* CF3COOH adsorbed on amorphous SiO2 with 4.1 OH per nm², coverage 0.69 per nm², intact: r2SCAN+rVV10 (remark: one small patch, and a learned potential made the glass; the surface is metastable, as it has a lower form) r_min(H···O), hydrogen bond O–H···O with adsorbate as H donor 1.70 Å, largest change in carbon-oxygen bond length on adsorption -0.026 Å, largest change in oxygen-hydrogen bond length on adsorption 0.026 Å, largest change in carbon-fluorine bond length on adsorption -0.013 Å
* iPrOH adsorbed on β-Si3N4(0001) with 6.0 OH and 6.0 NH per nm², undissociated, 0.67 molecules/nm²: r2SCAN+rVV10 (remark: the surface is metastable, as it has a lower form) min. d(H···O), H-bond with surface O-H as the donor 1.70 Å, largest change in carbon-oxygen bond length on adsorption 0.022 Å, largest change in oxygen-hydrogen bond length on adsorption 0.016 Å
* benzaldehyde adsorbed on hydroxylated α-Al2O3(0001), with 15.3 bridging OH per nm², undissociated, 0.73 molecules/nm²: r2SCAN+rVV10 min. d(H···O), H-bond with surface O-H as the donor 1.93 Å, largest change in carbon-oxygen bond length on adsorption 0.011 Å
* SiH2(NHtBu)2 adsorbed on Si(100)-(2×1), with one OH and one H on each dimer, and every OH on the same side of the row, coverage 0.42 per nm², intact: r2SCAN+rVV10 shortest H···N hydrogen-bond distance (surface O-H donor) 1.77 Å, largest change in silicon-nitrogen bond length on adsorption 0.028 Å, largest change in carbon-nitrogen bond length on adsorption 0.024 Å
* NH3 adsorbed on hydroxylated wurtzite ZnO(10-10), with 3.0 terminal OH, 3.0 bridging OH and 3.0 H2O per nm², coverage 0.75 per nm², intact: r2SCAN+rVV10 shortest H···N hydrogen-bond distance (surface O-H donor) 1.59 Å, largest change in nitrogen-hydrogen bond length on adsorption 0.015 Å